Compound & Space group & Case & Functional & Hf–As nearest-neighbour bond length for charge +1 [angstrom] & Displacement of Hf from the lattice site in charge state +1 [angstrom] \\
\hline
InAl3As4 & P-43m & Hf on In's site, an ordered alloy & DD-RSH-CAM & 2.59 & 0.02 \\